First-principles data

We ran r²SCAN+rVV10 on the reaction Si2H6(g) → SiH3* + SiH3* (dissociative adsorption; SiH3 goes to the N atom and SiH3 to the Al atom) at two bonded surface atoms (bare Al and bare N) on bare (10$\bar{1}$0) face of AlN (calculated in a cell of 1.23 square nanometers) (remark: other bonds change too) and found that its zero-point correction to the activation barrier (from the start of the path) is -0.03 eV, its vibrational zero-point contribution to the saddle-point energy relative to the reactants at infinite separation is 0.02 eV and its zero-point-energy change from the separated reactants to the product is 0.07 eV.